First-principles data

gaseous Ni(SiCl3)Cp was studied in r2SCAN-D4//ωB97X-D3(BJ) (remark: a ground state's spin is unsure), where its singlet–triplet gap (ES − ET) equals -21.8 kJ/mol.
a-In-W-Zn-O (In:W:Zn = 3:1:2) containing an H_i defect (charge state +1, OH group bound to Zn (2.00 Å) and In (2.18 Å) through O, H···O distance to the next O 2.03 Å) was studied in DFT (r2SCAN) (remark: a learned potential made the glass; this method's wavenumbers just missed their lab check), where its harmonic O-H stretching frequency equals 3612 cm-1, its O-H bond length equals 0.972 Å and its q_Bader(H) equals 0.59 e.
Within HSE06 on r2SCAN geometries, a Ga atom (bonded to 5 O; 3.77 Å from the defect) at interstitial H (charge -1; as a hydroxyl; nearest metals In at 2.6 Å, Ga at 2.6 Å, In at 2.6 Å, In at 2.6 Å and Ga at 2.9 Å) in amorphous oxide with a metal composition of In:Ga:Zn = 3:2:1 (remark: such values missed their lab check; a learned potential made the glass; it may ionize in a larger cell; metals trap two of the electrons, and in HSE06 such forms are almost never as stable as charge +1) is found to have a C_Q (e²qQ/h) of ⁷¹Ga of 8.8 MHz.
Si(OCH₃)₄ + HI → SiI(OCH₃)₃ + CH₃OH (gas-phase protonolysis) was studied in CCSD(T)//ωB97X-D3(BJ), where its ΔrH(298 K) equals 31.4 kJ/mol.
Within hybrid DFT (HSE06), a pair made of F on the O site and F on the O site in HfZrO₄ (HZO) (Pc) (polar o-phase, (001)-layered Hf/Zr superlattice, q = -1, spin-1/2, sites: O with 1 Hf + 2 Zr at 2.11 Å on average, and O with 1 Hf + 2 Zr at 2.11 Å on average, ~C1 local symmetry) (remark: this charge is never the stable one) is found to have a combined contribution of all fluorine atoms to the net spin magnetisation of 0.10 electrons, a combined contribution of all hafnium atoms to the net spin magnetisation of 0.07 electrons, a combined contribution of all oxygen atoms to the net spin magnetisation of 0.20 electrons and a combined contribution of all zirconium atoms to the net spin magnetisation of 0.62 electrons.
A Zn atom (bonded to 4 O at 1.88 to 2.12 Å) in amorphous oxide with a metal composition of In:Ga:Zn = 1:1:2 (pristine, quenched model 7) was studied in LAK on r2SCAN geometries (remark: such values missed their lab check; a learned potential made the glass), where its ⁶⁷Zn quadrupole coupling C_Q (eQV_zz/h) equals 25.2 MHz.
Within DFT-PBEsol, atomic site-swapping disorder in Ru₂Al₃ (I4/mmm) (LRO parameter η = 0.50 (η = 1 perfectly ordered, η = 0 random), spins initialized parallel) (remark: a cell changed shape, which a film might not allow; relaxed without spin) is found to have a mean absolute local magnetic moment of 0.00 μ_B and a largest absolute magnetic moment on any atom of 0.00 μ_B.
Within DFT (r2SCAN), an O atom (bonded to 3 In; to 3 In and 1 Zn without the defect; 3.47 Å from the defect) at an O vacancy holding two H (charge +2; as one H on metal and a hydroxyl; the missing O was bonded to 2 Ga and 1 Zn; nearest metals Ga at 1.7 Å, Zn at 2.1 Å, Ga at 2.9 Å, Ga at 3.1 Å and Zn at 3.3 Å) in amorphous oxide with a metal composition of In:Ga:Zn = 1:2:1 (remark: such values missed their lab check; a learned potential made the glass; includes a lasting rearrangement of the glass) is found to have a ¹⁷O C_Q of 3.86 MHz and a η (EFG) of 0.44.
the elementary step CH₃CH₂OH* → CH₂CH₂OH* + H* on EtCp-covered Ir(111) (1.9 EtCp nm⁻²) (cell cross-section 1.61 nm^2) was studied in rev-vdW-DF2 (remark: not checked against measurements), where its ΔrE for separately adsorbed species equals 0.02 eV.
a lone Nb ad-atom on Ni(100) was studied in r2SCAN+rVV10 (remark: this method missed its lab check on barriers), where its minimum activation energy for surface diffusion by hopping equals 0.878 eV and its barrier for replacement of a surface-layer atom by the adatom (exchange process) equals 1.100 eV.
Within r2SCAN+rVV10, an O atom (in C6O5W; bonded to C, and to Ga of the surface; O-C 1.19 Å, O-surface Ga 2.14 Å) of reacted W(CO)6 (split into C6O5W (on Ga and N) and O (on Ga)) on bare (101̄0) face of GaN (at a coverage of 1.01/nm²) (remark: other products may be lower) is found to have a z coordinate relative to the highest non-hydrogen atom of the slab without adsorbate of 1.8 Å.
The reaction Sn* + 4 F* + 2 NH3(g) → Sn vacancy + SnF2(NH2)2(g) + 2 HF(g) at a top Sn atom (originally bonded to 5 O and 1 F) on rutile SnO₂(110) fluorinated to a coverage of 9.3 F atoms/nm² (1.29 nm^2 surface supercell) was studied in rev-vdW-DF2//r2SCAN+rVV10 (remark: r2SCAN+rVV10 missed its lab check on which materials etch; sensitive to the slab's thickness), where its energy of the overall reaction per atom removed equals 5.38 eV.
a slab model of the monoclinic ZrO₂ (001) surface (P21/c, free-standing, 6 cation layers) (p(2×1), clean surfaces, 2 Ga on Zr sites plus 1 O vacancy per 54 Å², dopants one cation layer below the surface) was studied in PBEsol on r2SCAN+rVV10 geometries (remark: the same calculation in r2SCAN+rVV10 missed its lab check; the doped film is only metastable; the doped film is only metastable with the dopants in the middle), where its Ga segregation energy relative to the film center, negative when favorable equals -0.262 eV per Ga.
Vacancy-assisted Cd migration in CuAl₂ (copper dialuminide) (I4/mcm) (substitutional on the Al site, paired with an Al vacancy, chemical potentials limited by the elemental phases or spontaneous vacancy formation, competing compounds neglected) was studied in RPBE on r2SCAN geometries (remark: the same calculation in r2SCAN missed its lab check; an upper bound; diffusion in real samples may be far faster), where its Cu-rich activation energy for diffusion via equilibrium vacancies equals 1.51 eV and its Al-rich activation energy for diffusion via equilibrium vacancies equals 1.74 eV.
Within RPBE on rescaled r2SCAN geometries, an unsupported (001) film with a thickness of 1.84 nm, made of PdSi (palladium monosilicide) (Pnma) (24-atomic-layer slab, both surfaces Si-terminated, unrelaxed spacing of 0.73 Å to the subsurface Pd layer, T = 300 K, transport along [010]) (remark: not checked against measurements) is found to have a ballistic conductance per unit width of 11.4 G₀/nm, a ballistic conductance per unit area of 0.476 ×10¹⁵ S/m², a ballistic conductance per unit area relative to bulk of 0.980 and a relative conductivity σ/σ_bulk (constant-τ approximation, same τ for both) of 0.811.
SiH3SiH2SiH2 adsorbed on Si-terminated tetragonal MoSi2(112) precovered with 3.6 (Cp) per nm² (cell cross-section 1.65 nm^2) was studied in optB88-vdW//rev-vdW-DF2 (remark: the same calculation in rev-vdW-DF2 missed its lab check on clean surfaces; the layer rearranges into a higher form than its reference, and a lower one may exist; the search may have missed a lower arrangement of the layer), where its formation energy relative to SiH₄(g) and H₂(g) equals -0.17 eV.
A Zn atom (bonded to 4 O; 3.97 Å from the defect) at interstitial H (charge +1; as a hydroxyl; nearest metals Zn at 2.4 Å, Zn at 2.5 Å, Zn at 2.7 Å, In at 2.8 Å and Zn at 3.0 Å) in a-InZnO (In:Zn = 1:3) was studied in HSE06 on r2SCAN geometries (remark: such values missed their lab check; a learned potential made the glass), where its ⁶⁷Zn quadrupole coupling C_Q (eQV_zz/h) equals -22.3 MHz.
the aqueous cleavage of the Ga-N bond of Ga(NH2)2(NH3)-NHGa(NH2)2(NH3) (a cluster model of GaN) by F⁻ (3 further explicit waters, etchant at 1 mol/L, a path on which the metal first binds the new group) was studied in ωB97M-V/SMD//B3LYP-D4 (remark: this method missed its lab check; includes the metal's uptake of water; the metal may hold too few waters; forms with a further bridge, which can be much lower, were left out), where its electronic energy ΔE of the prereaction complex referenced to the free reactants equals -134.6 kJ/mol, its electronic energy of the Ga–F bond-forming first transition state with respect to the separated reactants equals -92.2 kJ/mol, its electronic energy of the uncleaved intermediate with a new non-water group attached to the metal, relative to the sum of the isolated reactant energies equals -105.0 kJ/mol, its electronic energy of the second saddle point (Ga-N breaking) relative to the separated-reactant asymptote equals -80.2 kJ/mol and its relative electronic energy of the product complex (separated reactants set to zero) equals -98.4 kJ/mol.
An O atom (in a molecule with no bond to the surface; bonded to C; accepting an H bond from O) of intact adsorbed CF3COOH on α-cristobalite SiO2(101) with 2.4 OSiMe3 and 2.4 OH per nm² (coverage 0.61 per nm²) was studied in HSE06 ΔSCF on r2SCAN+rVV10 geometries (remark: its lab check passed, but had no case like this; one of several forms of this termination; at best metastable, as a reacted form is lower), where its EB(O 1s) (adsorbate-free surface E_vac = 0, calibrated to one experimental line) equals 537.97 eV and its ΔEB(O 1s) relative to the substrate line equals 0.74 eV.
Within r2SCAN on HSE06 geometries, a pair made of an As antisite on the Ga site and O on the As site in cubic gallium arsenide (charge 0, spin 1/2, about C3v symmetry, nucleus: As with 4 Ga at 2.45 to 2.51 Å, 4.54 Å from the atom with the most spin, mean of 6 alike) (remark: this charge is never the stable one; the cell is far too small for this state) is found to have a quadrupole coupling constant e²qQ/h of ⁷⁵As of -28.1 MHz and a local spin population from Voronoi analysis of 0.014 electrons.
An O atom (bonded to 3 In and 1 Zn; 3.79 Å from the defect) at interstitial H (charge +1; as a hydroxyl; nearest metals Zn at 2.3 Å, Ga at 2.5 Å, Ga at 2.6 Å, In at 2.6 Å and In at 2.9 Å) in amorphous oxide with a metal composition of In:Ga:Zn = 2:1:3 was studied in DFT (r2SCAN) (remark: not checked against measurements; a learned potential made the glass; without the cell's charged background, about 0.2 eV higher per unit of positive charge; with the core hole its sign may differ), where its ΔEB(O 1s, initial state) with respect to the pristine-film O average equals 0.11 eV and its O 1s BE shift (initial state only, same atom, defective minus pristine) equals 0.07 eV.
Within hybrid DFT (HSE06), a Si self-interstitial in beta-silicon carbide (3C polytype, charge +2, spin 1, about C3v symmetry, nucleus: Si with 4 C at 1.83 Å and 6 Si at 2.38 to 2.40 Å, part of the defect and with the most spin) (remark: the ground state is unsure; the cell is far too small for this state) is found to have a local spin population from Voronoi analysis of 0.059 electrons, a site-projected net spin of s character (PAW sphere) of 0.001 electrons, a p-projected spin magnetization within the atom's PAW sphere of 0.012 electrons and a Nd↑ − Nd↓ in the atom's PAW sphere of 0.013 electrons.
Within r2SCAN ΔSCF, an O atom (neighbours Ga at 1.98 Å (which has 5 O), In at 2.19 Å (4 O), In at 2.26 Å (6 O), In at 2.30 Å (5 O); 2.63 Å from the defect) at an O vacancy holding one H (charge +1; as H on metal; the missing O was bonded to 3 In and 1 Ga; nearest metals In at 2.1 Å, In at 2.1 Å, Ga at 2.4 Å, In at 2.6 Å and In at 3.6 Å) in amorphous In-Ga oxide (In:Ga = 3:1) (remark: not checked against measurements; a learned potential made the glass; without the cell's charged background, about 0.2 eV higher per unit of positive charge) is found to have a XPS chemical shift ΔEb of the O 1s level relative to its mean in the defect-free film of 0.34 eV.
A pair made of N on the O site and the H interstitial in MgO (magnesium oxide) (Fm3̄m) (charge +1, spin 1/2, about Cs symmetry, nucleus: O with 6 Mg at 2.10 to 2.16 Å and 1 H at 2.15 Å, 2.91 Å from the atom with the most spin, mean of 2 alike) was studied in r2SCAN on HSE06 geometries, where its quadrupolar coupling constant χ of oxygen-17 equals 0.77 MHz and its local spin population from Voronoi analysis equals 0.027 electrons.
A Zn atom (with a share of the trapped electrons; neighbours O at 1.91, 1.96 and 2.48 Å; nearest metal Ga at 2.51 Å; 1.54 Å from the defect) at an O vacancy holding one H (charge -1; as H on metal; the missing O was bonded to 1 In, 1 Ga and 2 Zn; nearest metals Zn at 1.5 Å, Ga at 1.7 Å, Zn at 2.0 Å, In at 2.6 Å and Ga at 3.5 Å) in amorphous oxide with a metal composition of In:Ga:Zn = 1:3:6 was studied in DFT (r2SCAN) (remark: a learned potential made the glass; metals trap two of the electrons, and in HSE06 such forms are almost never as stable as charge +1), where its Δns in the atomic sphere relative to the same atom without the defect equals 0.08.
A pair made of Cl on the O site and Ga on the Al site in alpha-alumina (lowest-energy structure taken separately for each charge) was studied in DD-r2SCAN (remark: the supercell may bias an open shell's anisotropy; not checked against measurements), where its strain derivative of the defect formation energy, dE_f/dε, for biaxial tension in the (001) plane, q = +2, EF at the VBM equals -273 meV/%, its strain derivative of the defect formation energy for uniaxial stress along [100] (tensile strain positive), charge state +2, EF at the VBM, minimum over defect orientations equals -122 meV/% and its upper limit over orientations of the formation energy vs. tensile strain slope, uniaxial stress along [100], charge +2, Fermi energy at the valence band edge equals -64 meV/%.
Within PBE0-D3(BJ)/SMD//B3LYP-D4 with no outer waters and a literature proton hydration energy, the reaction [Ta(C₂H₃O₂)₂(OH)₃] + H₂O ⇌ [TaO(C₂H₃O₂)₂(OH)₂(H₂O)]⁻ + H⁺ in aqueous solution (ligand, in any protonation state: acetate) (remark: the same calculation in ωB97M-V/SMD missed its lab check; the method's mean absolute error on like measurements is 4.1 log units) is found to have a negative base-10 logarithm of the acid dissociation constant at 25 °C of 4.6.
Within PBEsol ΔSCF on r2SCAN+rVV10 geometries, a C atom (bonded to 3 H and O; C-O 1.40 Å) of intact adsorbed Al(OMe)3 on bare Cu(111) (coverage 1.14 per nm²) (remark: its lab check passed, but had no case like this) is found to have a C 1s binding energy (referenced to the Fermi level, calibrated to one measured line) of 285.63 eV.
Within DFT (r2SCAN), Er on the B site in Al₇BN₈ (Cm) (ordered alloy) (remark: this charge state isn't settled; may be far off, from a poor partition) is found to have a net atomic charge of Er from Bader analysis, defect charge state -2 of 1.90 e.
Within DD-RSH-CAM, Mn on the Nb site in ferroelectric lithium niobate (R3c) is found to have a nearest-neighbour Mn–O distance, charge state -1 of 1.83 Å, a displacement of Mn from the lattice site in charge state -1 of 0.06 Å, a nearest-neighbour Mn–O distance, charge state -2 of 1.87 Å, a displacement of Mn from the lattice site in charge state -2 of 0.09 Å, a nearest-neighbour Mn–O distance, charge state -3 of 2.08 Å and a displacement of Mn from the lattice site in charge state -3 of 0.05 Å.
Within HSE06 on r2SCAN geometries, an In atom (neighbours O at 2.07, 2.13, 2.15, 2.18 and 2.22 Å; nearest metal In at 2.93 Å; 5.6 Å from the defect) at an O vacancy holding one H (charge 0; as H on metal; the missing O was bonded to 3 In; nearest metals In at 1.8 Å, In at 2.3 Å, In at 2.3 Å, Zn at 3.1 Å and In at 3.5 Å) in a-InZnO (In:Zn = 2:1) (remark: a learned potential made the glass; it may ionize in a larger cell; this form is never the stable one in HSE06) is found to have a spin-up minus spin-down s-electron count in the atomic PAW sphere of 0.002 electrons, a p-projected spin density integrated over the atomic PAW sphere of 0.001 electrons and a d component of the site-projected spin magnetisation (PAW sphere) of 0.000 electrons.
polar orthorhombic (Pca21) HfO₂ with Ti on 6.25% of the cation sites ((111) epitaxial film, biaxial strain of -2%, alloy modelled by one Hf₃₀Ti₂O₆₄ SQS, spatially uniform switching where the spacer layers turn polar and the polar layers turn into spacers) was studied in DFT (r2SCAN) (remark: not checked against measurements), where its energy of the switched state relative to the initial state, with the dopant sites unchanged equals 0.0 meV per formula unit and its half the switched polarization along c equals 56.9 μC/cm2.